Simulation summary

Within r2SCAN meta-GGA, Mo3N2 in R-3c is found to have an elastic shear modulus of 149 GPa, an elastic modulus of 388 GPa, a Poisson's ratio ν of 0.30, a ρ of 9.26 g/cc, a bulk modulus of elasticity of 332 GPa and an elastic anisotropy (universal index) of 0.06.